Computed values

We ran rev-vdW-DF2 on bond cleavage in HCHO* to yield HCO* and H* on Ir(111) with an acetylacetonate adlayer of 3.1 ligands nm⁻² (1.61 nm² cell, acac: acetylacetonate) (remark: this method missed its lab check on clean surfaces' barriers; the layer rearranges into a lower form than its reference; the layer has a lower arrangement that the search missed; the layer rearranges into a higher form than its reference, and a lower one may exist; the search may have missed a lower arrangement of the layer; the saddle is mainly another motion than the bond's breaking) and found that its reverse activation barrier from the separately adsorbed products is 0.47 eV.